Simulation summary

With HSE03, we obtain for the (1 0 0) surface of Ca-Cu-Zn compound CaCu4Zn4 (I4/m, #87) (film thickness 8.2 Å) (remark: doubtful: it includes the strain energy of another functional's geometry) a surface energy γ of 0.61 J/m². With PET-OMat-S (machine-learned potential), we obtain for the Fe-Co-Ni compound FeCoNi4 (Pmm2, #25) a bulk modulus K of 185 GPa. Calculations on the (0001) surface of Ir-Co-Al compound Ir2CoAl4 (R-3m, #166) (film thickness 6.6 Å) with BEEF-vdW yield a surface energy γ of 1.59 J/m². With PET-OMat-S (machine-learned potential), we obtain for a neutral Ca-on-Au antisite in CaMg2Au2 (P4/mmm) (30-atom cell, from the pure elements) an E_form of 1.93 eV. Calculations on the point defect In_Ga in ordered Ga0.25Al0.75P0.25As0.75 (Pmm2, #25) (substituted fraction x = 1/4) with DFT (PBEsol) yield a calculated widest gap in the density of states around EF of 1.265 eV and a calculated HOMO-LUMO gap of 1.265 eV. With DFT (PBEsol), we obtain for the point defect Cr_Cu (next to 4 Al and 4 Cu) in beta1-Cu3Al (substituted fraction x = 1/24) an electronic density of states near the Fermi level (within about 0.4 eV) of 0.322 states/eV per atom, a spin polarisation near the Fermi level of -16.06 % and a maximum local spin moment of 2.686 Bohr magnetons. Calculations on the (0 0 1) surface of Ca2NbN3 (calcium niobium nitride) (C2/c, #15) (film thickness 5.3 Å) with DFT (PBEsol) yield an ionization energy of 3.48 eV. With DFT-LDA, we obtain for the point defect P_Se in ordered Mg0.75Cd0.25Se (P-43m, #215) (substituted fraction x = 1/16) (remark: doubtful: it includes the strain energy of another functional's geometry) a substitutional energy of 2.83 eV.